[PET-OMat-S (machine-learned potential)] Ga2Al2N3P [Cm]: average volume per atom = 13.3 Å^3/atom